Calculated properties

crystal	space group	case	method	remark	result
amorphous InGaZnO_x (In/Ga/Zn molar ratio 3/2/1)	-	O atom (neighbours In at 2.01 Å (which has 5 O), In at 2.11 Å (5 O), In at 2.19 Å (5 O); 2.63 Å from the defect) at an O vacancy (charge +2; the missing O was bonded to 3 In and 1 Ga; nearest metals In at 2.3 Å, In at 2.4 Å, Ga at 2.4 Å, In at 2.5 Å and Ga at 3.7 Å), 1 eV broadening, energy scale calibrated to ZnO's measured peak	r2SCAN with half a core hole	such values missed their lab check; a learned potential made the glass	O K-edge XANES onset energy at σ = 0.25 Mb 530.40 eV; O K-edge XAS centroid (528–548 eV) 538.35 eV; O K-edge NEXAFS peak position (1st of 2) 532.8 eV; O K-edge absorption peak energy (2nd of 2 peaks) 539.7 eV
RuOF4* → RuF4* + O* on Ru(0001) precovered with 23.6 B/nm²	-	1.02 nm² cell	RPBE//rev-vdW-DF2	it may split as it lands; the layer has a lower arrangement that the search missed; the surface itself rearranges; the layer rearranges into a higher form than its reference, and a lower one may exist; the search may have missed a lower arrangement of the layer; further bonds break past the saddle	barrier height from the adsorbed reactant to the transition state 0.12 eV
amorphous InGaZnO_x (In/Ga/Zn molar ratio 4/1/1)	-	In atom (with a share of the trapped electrons; neighbours O at 2.10, 2.12, 2.17 and 2.63 Å; nearest metal In at 2.95 Å; 3.96 Å from the defect) at interstitial H (charge -1; as a hydroxyl; nearest metals In at 2.5 Å, In at 2.7 Å, In at 2.8 Å, In at 3.2 Å and In at 3.3 Å)	LAK on r2SCAN geometries	such values missed their lab check, which had only other elements; a learned potential made the glass; metals trap two of the electrons, and in HSE06 such forms are almost never as stable as charge +1; includes a lasting rearrangement of the glass	indium-115 quadrupolar coupling C_Q 186 MHz; quadrupolar asymmetry parameter η_Q 0.20
freestanding WS2 monolayer with adsorbed SF6	-	coverage 0.72 per nm², intact	rev-vdW-DF2//r2SCAN+rVV10	not checked against measurements	electronic adsorption energy ΔE_ads, exothermic negative -0.18 eV
the gas-phase ion-pair formation e⁻ + Hf(SiH3)(NMe2)3 → Hf(SiH3)(NMe2)2⁺ + NMe2⁻ + e⁻	-	-	r2SCAN-D4//ωB97X-D3(BJ)	not checked against measurements	reaction threshold energy from thermochemistry at 0 K 9.49 eV
3C-silicon carbide	-	Br-on-C substitution (BrC), charge +1, no free-carrier scattering, 1e20 defects/cm³	PBEsol (partly with r2SCAN force constants) + T-matrix and Boltzmann transport	the same calculation in r2SCAN missed its lab check on dopants that give free carriers; may not be converged in the phonon mesh; from a small supercell, whose images affect the defect strongly	lattice thermal conductivity κ_L at 300 K in the mass-only approximation for defect scattering 211 W/mK
wurtzite AlN	P63mc	Sc on Al's site next to interstitial H, charge 0, spin 1/2, about Cs symmetry, nucleus: N with 4 Al at 1.88 to 1.91 Å, 2.33 Å from the atom with the most spin	DD-PBE0 on HSE06 geometries	this charge is never the stable one	¹⁴N Fermi contact hyperfine constant 7.47 MHz; dipolar hyperfine coupling T of ¹⁴N (A∥ = A_iso + 2T) 3.05 MHz; ¹⁴N nuclear quadrupole coupling constant 0.07 MHz; net spin within the atom's Voronoi cell 0.054 electrons
β-ZrF4(100) with one added ZrF4 unit	-	reaction Zr(OCH3)* + F* + CH3OH(g) → Zr(OCH3)2* + HF(g) at the added Zr atom (originally bonded to 6 F), 1.54 nm² cell	RPBE//r2SCAN+rVV10	not checked against measurements; a state may be metastable	energy change on ligand uptake 0.27 eV
Ta-substituted SrZrO3 perovskite (2 Ta replacing Zr, 1 Sr vacancy, 8-f.u. cell)	-	lowest arrangement found, stress-free, space group P1, pseudocubic axes a ≤ b ≤ c	PBEsol on r2SCAN+rVV10 geometries	not checked against measurements	mean Born dynamical charge of tantalum in the a direction 7.29 e; average Ta Born charge Z* parallel to b 7.19 e; site-averaged BEC of Ta along c 7.26 e; mean Born dynamical charge of oxygen in the a direction -2.86 e; average O Born charge Z* parallel to b -2.84 e; site-averaged BEC of O along c -2.90 e
pristine Al(111)	-	band of the Al-Cl stretch of Cl bonded to Al and Mo (2 modes per cell) at the reacting site after the step MoCl5 → MoCl4* + Cl*, 1.1 nm² cell	r2SCAN+rVV10	the product may have lower forms	average length of the stretching bonds 2.310 Å; bond-projected interatomic force constant in Cartesian coordinates 4.7 eV/Å²; contribution of the assigned motion to the band 60 %
gas-phase oxidative addition TaHCp2 + GeH4 → TaH2(GeH3)Cp2	-	-	ωB97X-D3(BJ)	-	entropy of the transition state of step 1 in the 2-step triplet path relative to the isolated reactants at 298 K and 1 bar -134.5 J/(mol K); change in zero-point energy from the separated reactants to the transition state of step 1 in the 2-step triplet path 2.0 kJ/mol
NH3-assisted hydrolysis of the Si–Si bond in the silicon cluster model Si(SiH3)2F-SiH3 in aqueous solution	-	3 further explicit waters, etchant at 1 mol/L, associative path	ωB97M-V/SMD//B3LYP-D4	this method missed its lab check	complexation free energy at 25 °C (reactant complex minus separated reactants) 19.2 kJ/mol; G(TS1) − G(separated reactants) for Si–O bond formation with H transfer at 25 °C 28.9 kJ/mol; free energy of intermediate 1 (adduct) at 25 °C with respect to the separated reactants 19.2 kJ/mol; free energy of the Si–Si cleavage transition state TS2 at 25 °C relative to the reactants at infinite separation 45.7 kJ/mol; Gibbs energy of the 2nd intermediate with respect to the infinitely separated reactants at 25 °C (bond ruptured, new group attached to the centre) 44.5 kJ/mol; ΔG of the product complex vs. separated reactants (25 °C) -82.3 kJ/mol
ordered Mg0.25Zn0.75Se	P-43m	Be-on-Mg substitution (BeMg), an ordered alloy	HSE06	-	sole stable charge state 0.00 e
bare Mo(110) surface	-	surface Mo atom (bonded to 10 Mo, and to C and Si of the adsorbate; 0.2 Å above the adsorbate-free surface's top heavy atom; one of 2 alike) beside reacted SiMe3F (split into C2H6FSi (on Mo) and CH3 (on Mo)), coverage 0.89 per nm²	PBEsol ΔSCF on r2SCAN+rVV10 geometries	its lab check passed, but had no case like this; other products may be lower	Mo 3d5/2 core-level binding energy relative to E_F (calibrated against one experimental peak) 227.80 eV; Mo 3d5/2 chemical shift referenced to the substrate's own Mo 3d5/2 line -0.10 eV
baddeleyite-type hafnium oxide	-	Cu-Ba pair (Cu_{i}–Ba_{Hf}), charge +1, spin 1, about C1 symmetry, nucleus: Ba with 8 O at 2.38 to 3.25 Å, part of the defect, 3.16 Å from the atom with the most spin	PBEsol on HSE06 geometries	-	quadrupole coupling constant eQV_zz/h of ¹³⁷Ba -122 MHz; net spin within the atom's Voronoi cell 0.028 electrons
amorphous In-Ga oxide (In:Ga = 1:1)	-	O atom (bonded to 1 In and 2 Ga; 3.70 Å from the defect) at interstitial H (charge +1; as a hydroxyl; nearest metals Ga at 2.3 Å, Ga at 2.5 Å, In at 2.7 Å, In at 2.8 Å and Ga at 3.3 Å)	r²SCAN	not checked against measurements; a learned potential made the glass; includes a lasting rearrangement of the glass; without the cell's charged background, about 0.2 eV higher per unit of positive charge; with the core hole its sign may differ	ΔE_B(O 1s, initial state) with respect to the pristine-film O average -0.27 eV; initial-state O 1s core-level shift (CLS) from the same atom's binding energy in the pristine structure 0.19 eV
TaAs	I41md	free-standing 0.59 nm thick (001) film, 4 atomic layers, unlike faces with the top one Ta-terminated, with 8.4 O atoms/nm² adsorbed in an ordered layer on the top face, 300 K, current along the more conductive in-plane <100> axis	r²SCAN	not checked against measurements	ballistic-limit G/W (chemical potential shift Δμ = -0.2 eV) 3.05 G₀/nm; ballistic-limit G/W (chemical potential shift Δμ = -0.1 eV) 3.61 G₀/nm; ballistic-limit G/W (chemical potential shift Δμ = +0.1 eV) 4.17 G₀/nm; ballistic-limit G/W (chemical potential shift Δμ = +0.2 eV) 4.21 G₀/nm
rhombohedral (R3m) InGaZnO4 in which 1% of the O is replaced by F ([F] = 4.9×10²⁰ cm⁻³)	-	crystal with Ga and Zn in separate layers, periodic array of neutral dopants, site beside 1 Ga and 3 Zn, at the undoped r2SCAN lattice, a competing form, moved to the site beside 1 Ga and 3 In, site symmetry 3m	r²SCAN	not checked against measurements	relative energy ΔE with respect to the lowest-energy configuration of site symmetry 3m 0.13 eV; average F nearest-neighbor distance 2.277 Å; minimum nearest-neighbour distance of F 2.205 Å; longest F nearest-neighbor bond length 2.301 Å; F off-center displacement 0.02 Å
lone F atom on freestanding monolayer h-BN hosting a 21.8° tilt boundary of 5–7 rings with homonuclear B–B bonds	-	the relaxed defect's two sides differ, and one is called the upper	transition-state theory on HSE06-D3(BJ) on r2SCAN+rVV10 geometries	not checked against measurements; bonds of the sheet break open; rough, by a factor of ten or more; no tunnelling	base-10 log of the rate constant for penetrating the sheet in s⁻¹, from the site reached on landing from above, at 25 °C -45.4; base-10 log of the rate constant for penetrating the sheet in s⁻¹, from the site reached on landing from above, at 400 °C -13.2
monoclinic ZrO2	P21/c	C on O's site, on the O site with 4 Zr neighbours at a mean 2.21 Å, net spin 0 μB at charge 0 and 1 μB at charge -1, in a metastable form at charge 0	DD-r2SCAN	one charge is never the lowest (negative U); a lower electronic state was found; the host also self-traps holes; such values missed their lab check	vertical photoluminescence energy for hole capture at charge -1 1.03 eV
amorphous InGaZnO_x (In/Ga/Zn molar ratio 2/1/3)	-	O atom (bonded to 2 In and 2 Zn; 3.08 Å from the defect) at an O vacancy holding one H (charge -1; as H on metal; the missing O was bonded to 2 In and 1 Ga; nearest metals In at 1.9 Å, Ga at 1.9 Å, In at 2.4 Å, Zn at 2.6 Å and Zn at 3.3 Å)	LAK on r2SCAN geometries	such values missed their lab check; a learned potential made the glass; it may ionize in a larger cell; metals trap two of the electrons, and in HSE06 such forms are almost never as stable as charge +1	¹⁷O NMR quadrupolar coupling parameter C_Q 2.60 MHz
gas-phase dipolar dissociation e⁻ + ZrF4(AsH3) → ZrF4⁻ + AsH3⁺ + e⁻	-	-	CCSD(T)//ωB97X-D3(BJ)	not checked against measurements	reaction threshold energy from thermochemistry at 0 K 9.43 eV
cubic Y2O3	Ia-3	Fe on Y's site, charge +1, spin 2, on the Y site with 6 O at a mean 2.28 Å, about Ci symmetry, nucleus: O with 1 Fe at 1.94 Å and 3 Y at 2.37 to 2.43 Å, 1.94 Å from the atom with the most spin, mean of 2 alike	HSE06	-	isotropic hyperfine parameter a for ¹⁷O -4.33 MHz; axial component of the ¹⁷O hyperfine tensor, (A∥ − A_iso)/2 3.79 MHz; ¹⁷O quadrupolar coupling constant C_Q -5.73 MHz; electric field gradient asymmetry parameter 0.12; net spin within the atom's Voronoi cell -0.003 electrons; N_s↑ − N_s↓ in the atom's PAW sphere 0.002 electrons
carbon (C)	Fd-3m	O-O pair (OC–OC), charge -1, spin 1/2, about Cs symmetry, nucleus: C with 3 C at 1.48 to 1.49 Å, with the most spin	DD-PBE0 on HSE06 geometries	-	isotropic HFCC for ¹³C 170 MHz; ¹³C anisotropic hyperfine parameter b (A∥ = a + 2b) 70.2 MHz; net spin within the atom's Voronoi cell 0.593 electrons
formation of RhH(Me-amd)F(CO) from Rh(Me-amd)(CO) and HF by gas-phase oxidative addition	-	Me-amd: N,N'-dimethylacetamidinate	ωB97X-D3(BJ)	-	partial charge on the product's rhodium atom (Hirshfeld scheme) 0.45 e
alpha-quartz silica	P3221	Sn-F pair (SnSi–FO), net spin 1 μB at charge 0 and 0 μB at charge -1, in a metastable form at charge 0	HSE06	it has rearranged away from the named sites; such energies were too low in their lab check	E_em for electron capture at q = 0 (vertical, if radiative) 1.99 eV; vertical absorption energy for exciting an electron from the defect at charge -1 to the conduction band 4.99 eV; vertical photoluminescence energy for hole capture at charge -1 2.84 eV; vertical hole photoionization energy of the defect in charge state 0 5.83 eV
silicon (Si)	Fd-3m	interstitial Zn at the 90° Shockley partial, Burgers vector 1/6⟨112⟩, line along ⟨110⟩, glide plane (111), core structure: glide set, with the single-period reconstruction, one defect per 15.4 Å of line	r²SCAN	this method missed its lab check; the clean core has a lower form, which was corrected for	binding energy to the dislocation (positive = attractive) for a mid-gap Fermi level, charge state 0 at the core and +1 in the bulk 0.98 eV; defect–dislocation interaction energy at defect charge q = +2, with attraction counted as positive 0.65 eV; defect–dislocation interaction energy at defect charge q = +1, with attraction counted as positive 0.72 eV; defect–dislocation interaction energy at defect charge q = 0, with attraction counted as positive 0.99 eV
a-InZnO (In:Zn = 5:1)	-	In atom (bonded to 5 O; 3.41 Å from the defect) at interstitial H (charge -1; as a hydroxyl; nearest metals Zn at 2.4 Å, Zn at 2.4 Å, Zn at 2.5 Å, In at 2.5 Å and In at 3.1 Å)	r²SCAN	not checked against measurements; a learned potential made the glass; metals trap two of the electrons, and in HSE06 such forms are almost never as stable as charge +1; includes a lasting rearrangement of the glass; without the cell's charged background, about 0.2 eV higher per unit of positive charge; with the core hole its sign may differ	ΔE_B(In 1s, initial state) with respect to the pristine-film In average -0.38 eV; initial-state In 1s core-level shift (CLS) from the same atom's binding energy in the pristine structure -0.39 eV
Ba- and Nb-codoped o-HfO2 (Pca2₁), Ba at 6.25% and Nb at 12.5% of the cation sublattice	-	stress-free, one quasi-random Hf26Nb4Ba2O64 cell, single domain, axis 1 the long one and 3 along the polarization as counted from fluorite	r²SCAN	not checked against measurements	piezoelectric coefficient d33 -1.4 pm/V; piezoelectric coefficient d31 -8.8 pm/V; piezoelectric coefficient d32 -3.8 pm/V; piezoelectric coefficient d15 -7.0 pm/V; piezoelectric coefficient d24 5.7 pm/V; film piezoelectric modulus d33,f under substrate clamping, along c -4.66 pm/V
amorphous Si3N4 terminated with 4.3 F atoms and 4.3 NH groups per nm²	-	etch step F2(g) → F (on a further H) + F (on a further Si), with the surface's N-Si and Si-N and N-H and Si-N parted, which frees HF, with the surface's N-Si, N-Si and N-N formed (the first reaction of F2 near the Si-N back bond (to *NH) of (*N)2(*NH)SiF), at a site with one Si that starts bonded to F at 1.59, N at 1.69, N at 1.80 and N at 1.84 Å, 1.16 nm² cell	rev-vdW-DF2//r2SCAN+rVV10	not checked against measurements; its edge-sharing tetrahedra may be unusually reactive; one patch of a glass that a learned potential made; one site of one small amorphous model; other bonds change too; the surface is metastable, as it has a lower form	energy change on forming the product from the separated reactants -3.64 eV
initially bare tetragonal SrTiO3(001), SrO-ended, after replacing 9.9 O per nm² by S	-	1.21 nm² cell	r2SCAN+rVV10	the slab may be too thin; this coverage is unstable against its neighbours, or a lower structure was missed	vacuum-referenced VBM of the slab's upper half -6.13 eV; lowest empty level of the top half of the slab, measured from vacuum -4.48 eV
gas-phase insertion pathway from TaF5 + SiHCl to Ta(SiHClF)F4	-	-	PBE0-D3(BJ)//ωB97X-D3(BJ)	the same calculation in ωB97M-V missed its lab check on transition metals' reaction enthalpies	heat of reaction ΔH at 298 K -154.7 kJ/mol